Computed values

The (100) face of K2PtAs2 (Cmcm) (thickness t = 6.3 Å) was studied in HISS, where its ionization potential (IP) equals 2.17 eV.
Within DFT (LDA), the (010) face of orthorhombic KCNS (thickness t = 6.6 Å) is found to have an ionization potential (IP) of 6.35 eV.